crystal; space group; case; method; result
WTiN₂; P3̄m1; -; RPBE; calculated energy gap 0.0 eV
Ti₂CoNiSi₈; Cmmm; Zr atom occupying a Ti lattice site, sublattice concentration 1/4; DFT (LDA); electronic DOS in a window of about ±0.4 eV centered on the Fermi energy 0.385 states/eV per atom
Si3H; -; sheet, with F for the outermost H; DFT-r2SCAN; electron affinity (EA) 5.8 eV
rutile VO₂(001); P4₂/mnm; 7.0 Å slab; AM05; "electronic DOS in a window of about ±0.2 eV centered on the Fermi energy 0.507 states/eV per atom; spin polarisation in the vicinity of the Fermi level 69.63 %; largest local spin magnetic moment μ_spin 0.657 μ_B"